Compound & Space group & Method & Net moment [μB per atom] \\
\hline
intermetallic Ti$_{2}$MoCo & P4/mmm & LDA & 0.00 \\